Calculated properties

Task: estimate the PBEsol on HSE06 geometries result for the $\mathrm{Ca_{Hf}}$-$\mathrm{F_{O}}$ associate in baddeleyite-type hafnium oxide (charge 0, spin 1/2, on the O site with 3 Hf at a mean 2.08 Å, about C1 symmetry, nucleus: F with 2 Hf at 2.09 to 2.22 Å and 1 Ca at 2.23 Å, part of the defect, 2.94 Å from the atom with the most spin) (remark: this charge is never the stable one).
Answer: site spin magnetisation (Voronoi-cell integration) 0.001 electrons

Q: What does r²SCAN+rVV10 give for a 3-atom Nb cluster on the clean TiSi$_2$ (C54) (001) surface (minimum-energy geometry found, adsorbate–surface reaction allowed) (remark: this method missed its lab check; may include a change of the surface itself; it reacts with the surface, and a lower structure may well be missing; the thin slab distorts; the surface is metastable, as it has a lower form)?
A: The E$_b$/n relative to isolated adatoms (positive = attractive) is -1.63 eV, the ΔE per atom relative to bulk metal is -0.30 eV and the per-atom atomisation energy of the adsorbed cluster into gas-phase atoms, leaving the clean slab is 7.06 eV.

Q: What does r²SCAN ΔSCF on r²SCAN+rVV10 geometries give for a C atom (in C3H8N; bonded to 3 H and N) of reacted Hf(NEtMe)4 (split into C9H24HfN3 (on Mo and O) and C3H8N (on Mo)) on Mo(110) with half a monolayer of O adsorbed at three-fold hollows in a (2×1) pattern (0.55 nm⁻² coverage) (remark: its lab check passed, but had no case like this; other products may be lower)?
A: The C 1s core-level binding energy relative to E$_F$ (calibrated against one experimental peak) is 285.06 eV.

Q: What does ωB97M-V/SMD//B3LYP-D4 give for the second transition state of Si-O bond rupture in the wet etching of SiGe by aqueous HF$_2$⁻ (cluster model Si(GeH$_3$)$_3$-OH) (3 further explicit waters, etchant at 1 mol/L, associative path; at this point: Si-O breaks and H transfer)?
A: The Si–O(leaving group) Wiberg bond index is 0.37, the IAO charge on the central Si atom is 0.66 e and the q$_{IAO}$(leaving O) is -0.77 e.